r2SCAN meta-GGA run on Cu2V3 (I4/mmm), external pressure of 9 GPa finished: density of states N(E) averaged over approximately E_F ± 0.2 eV = 0.671 states/eV per atom
N12-SX run on ZrC2 (P6/mmm) finished: calculated E_gap = 0.00 eV
GGA-PBEsol run on Mg3S2Se (R3m) finished: lowest q = 0 optical phonon frequency ν_opt (minus sign if imaginary) = 56.27 1/cm, mean high-frequency relative permittivity = 4.362, zero-frequency electronic refractive index (directional average) = 2.088, birefringence (n_e − n_o) = 0.013
SG4 run on TiZnN2 (I-42d) finished: average volume per atom = 11.8 Å3/atom
PBEsol+SOC run on Fe3GeAl2 (P4/mmm) finished: net spin moment = 0.16 μ_B/atom
GGA-PBEsol run on RuTa2Ti (Immm) finished: formation enthalpy = -0.32 eV per atom
r2SCAN+D3(BJ)-ATM+SOC run on IrRh2V (Ama2) finished: density of states N(E) averaged over approximately E_F ± 0.2 eV = 0.523 states/eV per atom
PET-OMAD-S+D3(BJ) (machine-learned potential) run on HfBa2Se4 (I4/mmm), (001)-plane biaxial strain: +1% finished: average volume per atom = 29.6 Å3/atom